Simulation summary

When the Zn_Ti defect in half-Heusler TiPtGe (1 of 8 replaced) is calculated with HSE06 hybrid DFT, the computed largest energy gap near the Fermi level is 1.161 eV and the computed highest occupied to lowest unoccupied eigenvalue gap is 0.000 eV.

We ran r2SCAN meta-GGA on the (110) surface of NiVO4 [C2/c] (9.0 Å film) and found that its surface energy σ is 0.76 J/m2.

When a (0001)-cut slab of Au2Ag3 (slab thickness ca. 12 Å, Miller indices {111} referred to the underlying cubic lattice) is calculated with DFT (PBEsol), the work function Φ is 4.71 eV.

We ran HISS on a HfTi2Ga2(100) slab [No. 127] (d_slab = 7.2 Å) (remark: doubtful: it includes the strain energy of another functional's geometry) and found that its surface energy σ is 2.27 J/m2.

When Si substituting for Bi in Gd3Au3Bi4 [I-43d] (1 in 16) is calculated with r2SCAN meta-GGA, the net spin magnetic moment per cell is 85 μB and the largest atomic spin magnetic moment is 7.089 μB.

When the Ni_Si defect (next to 2 Si and 6 Zr) in zirconium disilicide (ZrSi2) [No. 15] (1 of 20 replaced) is calculated with r²SCAN+rVV10, the DOS within ~0.4 eV of EF is 0.267 states/eV per atom.

We ran AM05 on Ni5GeAs [No. 123] and found that its DOS within ~0.4 eV of EF is 0.546 states/eV per atom.

We ran HSEsol+SOC on the (100) surface of Au2AgIn [I-4m2] (10.2 Å film) and found that its computed band gap is 0.00 eV.

When a HoOH(110) slab [No. 216] (d_slab = 5.5 Å) is calculated with r2SCAN meta-GGA, the largest atomic spin magnetic moment is 3.918 μB.

When Sc6Ir3RhSn2 [No. 107] is calculated with r2SCAN meta-GGA, the atomic volume is 18.8 Å³/atom.

We ran HISS on a neutral Si vacancy (site 1 of 2) in a sheet of SiAs2 (48-atom cell) and found that its E_vac − E_VBM is 5.40 eV.

We ran PBEsol+DMFT on LiMn2Rh3 [No. 123] and found that its largest lasting magnetic moment of any d shell in the paramagnetic regime is 3.681 μB and its maximum short-time (τ = 0) d-shell moment is 3.838 μB.

When a neutral Se vacancy (site 6 of 7) in W3MoSSe7 [Pm] (24-atom cell, from the pure elements) is calculated with HSE06 hybrid DFT (remark: doubtful: it includes the strain energy of another functional's geometry), the energy of formation is 3.08 eV.

When ordered In0.8Ga0.2P0.8As0.2 [No. 119] is calculated with HSE06 hybrid DFT, the computed minimum vertical band gap is 1.307 eV and the hole conductivity effective mass (directional harmonic mean) is 0.182 m0.

We ran SevenNet-0 (machine-learned potential) on Fe3Pt4Ni4 [No. 71] (remark: doubtful: it relaxed to a cell whose proportions differ from the given one's by over 8%) and found that its GH is 38.10 GPa, its Young's modulus E in the Hill approximation is 105.8 GPa, its ν (Hill average) is 0.389, its longitudinal sound velocity vl (polycrystalline) is 3.920 km s⁻¹, its isotropic aggregate VS is 1.671 km s⁻¹ and its Debye temperature (elastic) is 238.6 K.

We ran HSE06 hybrid DFT on the (11-20) surface of IrRh2CoAl4 [R-3m] (8.3 Å film) and found that its computed band gap is 0.00 eV.

We ran r2SCAN meta-GGA on the Cu_Mo^{0} defect in Ti4MoCu3 [No. 123] (32-atom supercell) and found that its DOS within ~0.4 eV of EF is 0.881 states/eV per atom, its spin polarisation near the Fermi level is 5.43 %, its net spin magnetic moment per cell is 9.072 μB and its largest atomic spin magnetic moment is 0.748 μB.

When an ordered Sr0.5Ca0.5Si2(100) slab [No. 119] (d_slab = 8.6 Å) is calculated with HSE06 hybrid DFT, the work function Φ is 3.22 eV.

We ran PET-MAD-S 1.6 (machine-learned potential) on the Lu_Sr defect (3-fold site) in Sr2ZnAsBi [No. 2] (1 of 12 replaced) and found that its substitution energy E_sub is 0.40 eV.

When the V_Ta^{0} defect (next to 4 Al, 4 Ru and 4 Ta) in Ta3Ru2Al [No. 123] (24-atom supercell) is calculated with r2SCAN meta-GGA, the mean outward relaxation of the nearest neighbours around the defect is -0.012 Å and the maximum change in position of a host atom is 0.108 Å.

When the Vac_V^{0} defect in Nb4VSi3 [No. 15] (32-atom supercell) is calculated with BEEF-vdW, the DOS within ~0.4 eV of EF is 0.649 states/eV per atom.

When the Rh_i^{0} defect in BaRhAl6 [No. 123] (32-atom supercell) is calculated with DFT (PBEsol), the DOS within ~0.4 eV of EF is 0.394 states/eV per atom.

When the Pt_Y^{0} defect in Y2Pt9Ag [No. 123] (pure-element reservoirs, 24-atom supercell) is calculated with BEEF-vdW (remark: doubtful: it includes the strain energy of another functional's geometry), the energy of formation is 3.89 eV.

We ran vdW-DF-cx on a Ru3CoAl4(100) slab [No. 139] (d_slab = 8.3 Å) and found that its DOS within ~0.2 eV of EF is 0.915 states/eV per atom.